Computed values

1. AgCd2AlS4 (I-42m), (100) surface, 14.3 Å film: HSE03 (remark: doubtful: it includes the strain energy of another functional's geometry) γ_surf 0.63 J/m^2
2. Zn3Sr2O5, (010)-oriented film, about 8 Å thick (on the ordered crystal's own axes), with Hg for the outermost Zn: vdW-DF-cx conduction band minimum below the vacuum level 3.34 eV